Simulation summary

monoclinic FeCa₂P₂O₈ (C2/m); PBE+U; energy of formation: -2.97 eV per atom